First-principles data

## WMoS2Te2 in P-6m2, neutral S vacancy, 24-atom cell
GGA-PBE results
calculated gap between filled and empty levels: 0.000 eV

## Zn<sub>3</sub>PbSn<sub>2</sub>P<sub>6</sub> in P-4m2, S at the P position (site 2 of 3), 1 out of 12
GGA-PBE results
calculated gap between filled and empty levels: 0.000 eV

## Zn2SSe in R3m, Bi substituting for Se, 25% Bi
vdW-DF2 results
calculated gap between filled and empty levels: 0.000 eV

## manganese dioxide in P4<sub>2</sub>nm, Fe at the Mn position, 1 out of 12
GGA-PBE results
calculated gap between filled and empty levels: 0.200 eV
calculated widest gap near the Fermi level: 0.219 eV
measured: undoped MnO2 (β): band gap 0.26 eV (thermal gap from intrinsic conduction, intrinsic conductivity vs temperature)

## Sn3SSe2 in P-3m1
PW91 results
calculated gap between filled and empty levels: 0.074 eV

## ordered InSb<sub>0.75</sub>As<sub>0.25</sub> in P-43m, neutral Sb-on-As antisite, 32 atoms/cell
GGA-PBE results
calculated gap between filled and empty levels: 0.000 eV

## KNbO3 in Pm, neutral H interstitial, 30-atom cell
GGA-PBE results
calculated gap between filled and empty levels: 0.000 eV

## wurtzite InN in P63mc, C substituting for N, 12.5% C
GGA-PBEsol results
calculated gap between filled and empty levels: 0.000 eV

## RbGa3 in F222, Si substituting for Ga (4-fold site), 1 in 18
GGA-PBE results
remark: doubtful
calculated gap between filled and empty levels: 0.000 eV

## ordered Ge<sub>0.375</sub>Si<sub>0.625</sub> in C2/c, neutral missing Si atom (site 2 of 3), 32 atoms/cell
GGA-PBE results
calculated gap between filled and empty levels: 0.000 eV

## Cd<sub>3</sub>Hg<sub>2</sub>S<sub>4</sub>Se in Cm
GGA-PBE results
calculated gap between filled and empty levels: 0.046 eV

## Al<sub>3</sub>P<sub>2</sub>As in P3m1, neutral missing P atom (site 1 of 2), 24 atoms/cell
PBE0 results
calculated gap between filled and empty levels: 0.000 eV

## GeSi<sub>5</sub>C<sub>6</sub> in P3m1, neutral missing Si atom (site 3 of 5), 48 atoms/cell
B3LYP results
calculated gap between filled and empty levels: 1.358 eV

## In<sub>4</sub>Al<sub>2</sub>PSb<sub>5</sub> in P3m1, neutral P-on-In antisite (site 3 of 4), 36 atoms/cell
PBE+D3(BJ) results
calculated gap between filled and empty levels: 0.000 eV

## In<sub>3</sub>As<sub>2</sub>Sb in Pm, neutral missing As atom (site 4 of 4), 24 atoms/cell
r²SCAN results
calculated gap between filled and empty levels: 0.000 eV

## lead(II) sulfide in I4/mmm, Cl at the S position, (001)-oriented, in-plane biaxial strain of -0.5%, 1 of 16 sites doped
WC results
calculated gap between filled and empty levels: 0.000 eV

## Ir2ZnB2 in I4/mmm, Au substituting for Zn, 1 in 5
GGA-PBE results
calculated gap between filled and empty levels: 0.000 eV

## BiScSeTe<sub>2</sub>, neutral missing Te atom (next to 1 Bi and 2 Sc) in a sheet, 20 atoms/cell
HSE results
calculated gap between filled and empty levels: 0.644 eV

## vysotskite (PdS) in P42/m
revTPSS results
calculated gap between filled and empty levels: 0.044 eV

## STO in Pm, Ni at the Ti position, 1 out of 6
HSE results
calculated gap between filled and empty levels: 1.853 eV

## BiSbTe3 in R3m, neutral Bi vacancy, 35-atom cell
HSEsol results
remark: doubtful: the step to a band edge, which was taken from another method's bands, may not hold here
calculated gap between filled and empty levels: 0.000 eV

## SnGeSSe<sub>3</sub> in P3m1, P at the Se position (site 3 of 3), 1 out of 12
r2SCAN+D3(BJ) results
calculated gap between filled and empty levels: 0.000 eV

## ordered WSe<sub>1.5</sub>Te<sub>0.5</sub> in P3m1, As at the Se position (site 3 of 3), 16.7% As doping
GGA-PBE results
calculated gap between filled and empty levels: 0.000 eV

## Ta<sub>2</sub>Nb<sub>4</sub>AsP<sub>5</sub> in Cm, neutral missing P atom (site 2 of 5), 36 atoms/cell
GGA-PBE results
calculated gap between filled and empty levels: 0.000 eV

## Zn<sub>3</sub>In<sub>2</sub>O<sub>6</sub> in R3m, neutral missing O atom (site 6 of 6), 33 atoms/cell
PBE+D3(BJ) results
calculated gap between filled and empty levels: 0.000 eV

## ordered GeS<sub>0.25</sub>Se<sub>0.75</sub> in Pm, Sb at the Ge position (site 1 of 4), 25% Sb doping
rev-vdW-DF2 results
calculated gap between filled and empty levels: 0.000 eV

## Hf<sub>3</sub>SSe<sub>5</sub> in P3m1, neutral H interstitial, 36 atoms/cell
rVV10 results
remark: doubtful: the moment doesn't fit the electron count, so bands are partly filled on this k-mesh
calculated gap between filled and empty levels: 0.000 eV

## 3R-MoS2 in R3m, neutral S vacancy (site 1 of 2), under +1.5% of biaxial strain in the (0001) plane, 36-atom cell
HSE06@PBE results
calculated gap between filled and empty levels: 0.707 eV

## HfSnO<sub>4</sub> in Pmma, N at the O position (next to 1 Hf and 1 Sn), 6.25% N doping
GGA-PBEsol results
calculated gap between filled and empty levels: 0.622 eV

## In5GaN6 in P3m1
PBEsol+D3(BJ) results
calculated gap between filled and empty levels: 0.000 eV

## Bi<sub>5</sub>Sb<sub>3</sub> in R3m, Pb at the Sb position, 1 out of 12
PBE+D3(BJ) results
calculated gap between filled and empty levels: 0.000 eV
calculated widest gap near the Fermi level: 0.203 eV

## ordered Si<sub>0.5</sub>Sn<sub>0.5</sub> in P3m1, neutral missing Si atom (site 2 of 3), 24 atoms/cell
SCAN results
calculated gap between filled and empty levels: 0.000 eV